Calculated properties

r²SCAN+rVV10//rev-vdW-DF2 run on SiH2Cl2/NbSi2(10-12) (Si termination, CH3O precoverage 7.8 nm⁻²), surface cell area 1.53 nm² (remark: the same calculation in rev-vdW-DF2 missed its lab check on clean surfaces; the surface itself rearranges; an adsorbed state may be short-lived; it may split as it lands; it binds differently on the clean surface) finished: ΔE_ads relative to the clean surface (positive = weaker adsorption) = 0.65 eV
r²SCAN+rVV10 on rev-vdW-DF2 geometries run on clean (-111) surface of monoclinic ZrO2, ordered monolayer of the amine C10H6F17N (R-NH2 → RNH2*, R = 1H,1H,2H,2H-perfluorodecyl) (remark: not checked against measurements; a small difference, which magnifies errors) finished: incremental reaction energy per added molecule (2.25 → 3.38 nm⁻², negative if exothermic) = -1.5 eV
r²SCAN+rVV10 run on alpha-cristobalite SiO2 (101) surface carrying 4.9 × 10¹⁴ single silanols/cm², band of the bend of OH bonded to Si (the higher in wavenumber of 2 such; one mode per cell) at the reacting site after the step B-O-H* + HfCl4 → B-O-HfCl3* + HCl (earlier: BCl3 binds at O-H and loses Cl as HCl, then H2O replaces the grafted group's Cl with OH, releasing HCl (twice)), cell area 1.6 nm² (remark: the product may have lower forms) finished: portion of the band attributable to the stated motion = 78 %
r²SCAN on HSE06 geometries run on w-AlN, substitutional Sc on the Al site complexed with substitutional Be on the Al site, charge +1, spin 1, about C1 symmetry, nucleus: Be with 3 N at 1.67 to 1.71 Å, part of the defect, 2.57 Å from the atom with the most spin finished: ⁹Be isotropic hyperfine interaction constant a = 4.20 MHz, ⁹Be dipolar HFC constant A_dip (A∥ = A_iso + 2A_dip) = -0.29 MHz, CQ(⁹Be) = 1.90 MHz, local spin population from Voronoi analysis = 0.002 electrons
rev-vdW-DF2 run on Zn(C2H5)2(ads) → Zn(C2H5)(ads) + C2H5(ads) on Ir(111) at an acac precoverage of 3.1 nm⁻², 1.61 nm² cell, acac: acetylacetonate (remark: this method missed its lab check on clean surfaces' barriers; the layer has a lower arrangement that the search missed; the layer rearranges into a higher form than its reference, and a lower one may exist; the search may have missed a lower arrangement of the layer; getting through the layer probably has a higher barrier; it binds differently on the clean surface; the clean surface's cell may differ in width) finished: transition-state destabilization relative to the clean surface, both energies referenced to the gas (positive = less stable) = 1.89 eV
DD-r²SCAN run on wurtzite ZnO, H interstitial complexed with substitutional Sn on the Zn site, total spin moment of 0 μB in the +3 charge state and 1 μB in the +2 charge state, with a metastable structure in the +3 charge state (remark: one charge is never the lowest (negative U); the pair isn't bound at some charges; one vibration describes it poorly; from an extrapolated curve; such values missed their lab check) finished: Huang–Rhys factor on the q = +2 potential energy surface, starting from the q = +3 structure = 21
r²SCAN molecular dynamics run on WSe2, recoiling Se atom, 2H stacking, CN = 3 (W), 150-atom cell, 0 K, cell parameters from r2SCAN+rVV10, launched in the [-1 0.04 0.96 0.42] direction, 4° off the nearest bond, miss distance 0.2 Å from the W atom 2.5 Å in front, one MD trajectory, 35.7 eV PKA finished: instantaneous KE of the primary recoil (t = 6.09 fs) = 31.67 eV, instantaneous KE of the primary recoil (t = 8.71 fs) = 25.08 eV, instantaneous KE of the primary recoil (t = 13.78 fs) = 5.01 eV, instantaneous KE of the primary recoil (t = 20.2 fs) = 2.83 eV, instantaneous KE of the primary recoil (t = 27.22 fs) = 7.34 eV, instantaneous KE of the primary recoil (t = 42.18 fs) = 7.48 eV
DFT (r2SCAN) run on Si replacing C near the SiO2/4H-SiC interfaces on both polar faces (model 3), depth 0.5 Å in 4H-SiC from interface 2, C-face (000-1) 4H-SiC/SiO2, 4-fold Si-coordinated site (remark: one site in one model; includes a wider rearrangement of the stack; not converged with the cell's size; the same calculation in HSE06 missed its lab check) finished: E(+1/0) − EV in terms of the 4H-SiC valence band edge = 0.33 eV
a mean-field microkinetic model on r²SCAN+rVV10//rev-vdW-DF2 (worse than guessing on published processes) run on thermal ALD of CuAl2 on Al-terminated θ-CuAl2(001) from Cu(hfac)(cod), then AlH3(N(CH3)3), doses: 10 Pa for 2 s then 100 Pa for 10 s, with 5 s purges, cod: 1,5-cyclooctadiene, hfac: hexafluoroacetylacetonate (remark: this model missed its lab check; the precursor already loosens a ligand as it lands; the model has no sink for the precursor's carbon, so any that stays limits growth; some by-products' volatility is assumed; saturation is unsure, as dense layers rebuild the surface; the cycles deposit an excess of the co-reactant's metal, with solid Al2O3 favoured; the co-reactant alone keeps depositing its own metal; not yet steady) finished: net Al gain per ALD cycle at a substrate temperature of 400 °C = 1e+07 atoms/nm², net Cu gain per ALD cycle at a substrate temperature of 400 °C = 0.0095 atoms/nm²
r²SCAN on r²SCAN+rVV10 geometries run on vitreous Si4O5N2, reaction Si-N + HBr → Si-Br + H-N of one molecule with one Si-N bond, for cleavage of one 1.62 Å bond selected for a low transition-state energy, where the attacked Si has 4 N neighbors and the departing N has 2 Si neighbors, with an Si–N–Si angle of 142° (remark: the same calculation in r2SCAN+rVV10 missed its lab check on reaction energies; a learned potential made the glass; the attacked bond doesn't fully break) finished: net reaction energy E_rxn (reference: molecule in vacuum and empty glass matrix, negative values favorable) = -0.35 eV
LAK on r²SCAN geometries run on amorphous multicomponent oxide with In, Ga and Zn cations in a mole ratio of 2:1:2, O atom (bonded to 2 In, 1 Ga and 1 Zn; 2.91 Å from the defect) at an O vacancy (charge 0; the missing O was bonded to 1 In, 1 Ga and 1 Zn; nearest metals Ga at 1.6 Å, In at 1.6 Å, Zn at 2.0 Å, In at 3.3 Å and Zn at 3.4 Å) (remark: such values missed their lab check; a learned potential made the glass) finished: ¹⁷O quadrupole coupling constant (C_Q) = 2.23 MHz
r²SCAN+rVV10 run on Si(100)-(2×1):H (one H per dimer atom), reaction Si-H* + AlMeCl2 → Si-AlCl2* + CH4 (ligand exchange on a hydrogen-ended surface), 1.18 nm² supercell (remark: its k-points omit Γ, so the gap may be too wide) finished: slab LUMO energy relative to vacuum after the reaction step (any gaseous product removed) = -3.90 eV
HSE06+D3(BJ) run on S vacancy near the interface between amorphous Al2O3 and monolayer MoS2, Al2O3 on top, 1.5 Å deep in single-layer MoS2 (interface 1), Mo-coordinated site, CN = 3 (remark: one site in one model) finished: total spin moment in charge state -2 = 2 Bohr magnetons, shortest Mo–Mo internuclear distance across the vacancy with defect charge q = -2 = 3.14 Å, Hirshfeld spin moment of the Mo atom carrying the most spin, charge state -2 = 0.68 Bohr magnetons
DFT (PBEsol) run on La/Li-substituted BaTiO3 in the perovskite structure (1 Ba-site La and 1 Ba-site Li per 8 f.u.), most stable configuration found, cell and ions fully relaxed, P4mm symmetry (remark: not checked against measurements) finished: calculated band gap = 1.82 eV
rev-vdW-DF2 run on CO adsorbed on Al/Co-terminated CoAl(110) precovered with 5.5 AlCl per nm², 0.91 nm² cell finished: q_ads (Bader) = -0.35 e, adsorption-induced work function shift Δφ = 0.08 eV, highest harmonic vibrational frequency of the adsorbate = 1934 cm-1
r²SCAN+rVV10 run on a-InGaZnO4 with 6.9 surface OH sites per nm², band of the Ga-O stretch of O bonded to Ga and Si (the higher in wavenumber of 2 such; one mode per cell) at the reacting site after the step O-H* + O-Si(SiCl3)Cl2* → (O)2Si(SiCl3)Cl* + HCl (earlier: Si2Cl6 binds at O-H and loses Cl as HCl; SiCl3 = trichlorosilyl), cell area 1.2 nm² (remark: such values missed their lab check in r2SCAN+rVV10; one small patch, and a learned potential made the glass; the product may have lower forms) finished: vibrational frequency in the harmonic approximation = 595 cm-1, harmonic frequency with H replaced by D = 595 cm-1